Calculated properties

HSE06 predicts that ordered Rb0.5Cs0.25K0.25AgSe (No. 12) (lattice fixed to that of Rb2CsKAg4Te4) has a mean distance to the nearest neighbour of 3.115 Å and a mean distance from the Se site to its 3 nearest neighbours of 2.789 Å.
HSE06 predicts that LiScSTe (P3m1) (on the lattice of LiLuSTe) has a mean distance to the nearest neighbour of 2.586 Å and a mean distance from the Sc site to its 3 nearest neighbours of 2.642 Å.
r²SCAN gives MoN4RuTi2 (No. 187) (lattice fixed to that of Ti2NbMoN4) a mean distance to the nearest neighbour of 2.097 Å and a mean distance from the Ru site to its 6 nearest neighbours of 2.310 Å.
HSE06 predicts that ordered BeSnP0.5As1.5 (No. 5) ((001) plane strained biaxially by +3%, remaining dimensions unchanged) has a mean distance to the nearest neighbour of 2.355 Å, a shortest distance from Be to its first shell of neighbours of 2.254 Å and a longest distance from Be to its first shell of neighbours of 2.345 Å.
HSE06 gives BiMoN3 (No. 63) ((001) plane strained biaxially by -3%, remaining dimensions unchanged) a mean distance to the nearest neighbour of 1.907 Å, a shortest distance from Mo to its first shell of neighbours of 1.790 Å and a longest distance from Mo to its first shell of neighbours of 1.912 Å.
r²SCAN predicts that MoRuW (No. 129) (lattice fixed to that of NbMoRu) has a mean distance to the nearest neighbour of 2.621 Å and a mean distance from the W site to its 14 nearest neighbours of 2.910 Å.
r²SCAN predicts that Cl6CrCsNa (No. 149) (lattice fixed to that of CsNaMoCl6) has a mean distance to the nearest neighbour of 2.503 Å and a mean distance from the Cr site to its 6 nearest neighbours of 2.313 Å.
r²SCAN gives cubic BaMoO3 (under uniaxial strain of +1% in the [001] direction, other dimensions fixed) a mean distance to the nearest neighbour of 2.191 Å, a shortest distance from Ba to its first shell of neighbours of 2.856 Å and a longest distance from Ba to its first shell of neighbours of 2.870 Å.
HSE06 predicts that Br6Rb2Zr (No. 225) (lattice fixed to that of Rb2ZrCl6) has a mean distance to the nearest neighbour of 2.836 Å and a mean distance from the Br site to its first shell of neighbours of 2.599 Å.
r²SCAN predicts that NiTe2 (Pa-3) (on the lattice of PdTe2) has a mean distance to the nearest neighbour of 2.760 Å and a mean distance from the Ni site to its 6 nearest neighbours of 2.760 Å.
HSE06 gives KYS2 (P-3m1) (on the lattice of KBiS2) a mean distance to the nearest neighbour of 2.919 Å and a mean distance from the Y site to its 6 nearest neighbours of 2.789 Å.
r2SCAN+D3(BJ) gives GaTe (No. 166) (under uniaxial strain of +1.5% in the [11-20] direction, other dimensions fixed) a mean distance to the nearest neighbour of 2.543 Å, a shortest distance from Te to its first shell of neighbours of 2.669 Å and a longest distance from Te to its first shell of neighbours of 2.680 Å.
HSE06 gives ordered Cd0.5Hg0.25Mg0.25Se (No. 25) (lattice fixed to that of Cd2HgMgS4) a mean distance to the nearest neighbour of 2.501 Å and a mean distance from the Se site to its 4 nearest neighbours of 2.529 Å.
r²SCAN predicts that NiV4 (No. 12) ((001) plane strained biaxially by +3%, remaining dimensions unchanged) has a mean distance to the nearest neighbour of 2.465 Å, a shortest distance from Ni to its first shell of neighbours of 2.465 Å and a longest distance from Ni to its first shell of neighbours of 3.007 Å.
r2SCAN+rVV10 predicts that AsGeLi (No. 166) (lattice fixed to that of LiSnAs) has a mean distance to the nearest neighbour of 2.681 Å and a mean distance from the Ge site to its 3 nearest neighbours of 2.721 Å.
PBEsol predicts that NiO8PtRu2 (No. 71) (lattice fixed to that of Ru2PdPtO8) has a mean distance to the nearest neighbour of 1.941 Å and a mean distance from the Ni site to its 6 nearest neighbours of 1.995 Å.
r2SCAN+D3(BJ) gives ordered AgGaS1.5Te0.5 (No. 156) (lattice fixed to that of In2Ga2S3Te) a mean distance to the nearest neighbour of 2.398 Å and a mean distance from the Ag site to its 4 nearest neighbours of 2.353 Å.
HSE06 gives Pb4GeS4Se (R3m) (on the lattice of Pb4SnS4Se) a mean distance to the nearest neighbour of 2.866 Å and a mean distance from the Ge site to its 6 nearest neighbours of 2.875 Å.
r²SCAN gives CaIn2PbBr6 (R3) (+3% uniaxial strain along [0001], other dimensions held) a mean distance to the nearest neighbour of 2.996 Å, a shortest distance from Pb to its first shell of neighbours of 3.023 Å and a longest distance from Pb to its first shell of neighbours of 3.061 Å.
r²SCAN predicts that CaMg (Pm-3m) (on the lattice of CaZn) has a mean distance to the nearest neighbour of 3.163 Å and a mean distance from the Mg site to its 8 nearest neighbours of 3.163 Å.
r²SCAN gives moganite (O2Si) ((010) plane strained biaxially by +1.5%, remaining dimensions unchanged) a mean distance to the nearest neighbour of 1.613 Å, a shortest distance from O to its first shell of neighbours of 1.612 Å and a longest distance from O to its first shell of neighbours of 1.621 Å.
r²SCAN predicts that A-type O3Y2 ((0001) plane strained biaxially by +2.4%, remaining dimensions unchanged) has a mean distance to the nearest neighbour of 2.315 Å, a shortest distance from Y to its first shell of neighbours of 2.240 Å and a longest distance from Y to its first shell of neighbours of 2.614 Å.
HSE06 predicts that AsAuCsK (No. 40) (lattice fixed to that of RbKAuAs) has a mean distance to the nearest neighbour of 2.976 Å and a mean distance from the Cs site to its 15 nearest neighbours of 3.815 Å.
PBEsol gives AsO4Sb (No. 109) (lattice fixed to that of RuAsO4) a mean distance to the nearest neighbour of 1.909 Å and a mean distance from the Sb site to its 6 nearest neighbours of 1.909 Å.
r²SCAN predicts that AsAu3Te4 (No. 121) (lattice fixed to that of Cu3AsTe4) has a mean distance to the nearest neighbour of 2.580 Å and a mean distance from the Au site to its 4 nearest neighbours of 2.584 Å.
r²SCAN predicts that diamond cubic Sn ((111) plane strained biaxially by +2%, remaining dimensions unchanged) has a mean distance to the nearest neighbour of 2.868 Å, a shortest distance from Sn to its first shell of neighbours of 2.868 Å and a longest distance from Sn to its first shell of neighbours of 2.887 Å.
r²SCAN predicts that ordered In0.5Ga0.5Bi (No. 156) (lattice fixed to that of InGaSb2) has a mean distance to the nearest neighbour of 2.733 Å and a mean distance from the Bi site to its 4 nearest neighbours of 2.754 Å.
r²SCAN gives ordered Cs0.5K0.25Rb0.25CaSb (No. 107) (under uniaxial strain of -1.5% in the [100] direction, other dimensions fixed) a mean distance to the nearest neighbour of 3.373 Å, a shortest distance from Ca to its first shell of neighbours of 3.153 Å and a longest distance from Ca to its first shell of neighbours of 3.172 Å.
HSE06 gives Au2S (No. 224) (under uniaxial strain of +1.6% in the [111] direction, other dimensions fixed) a mean distance to the nearest neighbour of 2.309 Å, a shortest distance from S to its first shell of neighbours of 2.308 Å and a longest distance from S to its first shell of neighbours of 2.312 Å.
HSE06+D3 gives H3IO (No. 160) (lattice fixed to that of H3OBr) a mean distance to the nearest neighbour of 1.254 Å and a mean distance from the I site to its 3 nearest neighbours of 2.226 Å.
r²SCAN predicts that TaNi5 (F-43m) (+2.4% uniaxial strain along [111], other dimensions held) has a mean distance to the nearest neighbour of 2.436 Å, a shortest distance from Ta to its first shell of neighbours of 2.703 Å and a longest distance from Ta to its first shell of neighbours of 2.899 Å.
HSE06+D3 gives BrOY (No. 166) (lattice fixed to that of YOCl) a mean distance to the nearest neighbour of 2.460 Å and a mean distance from the Br site to its 3 nearest neighbours of 2.886 Å.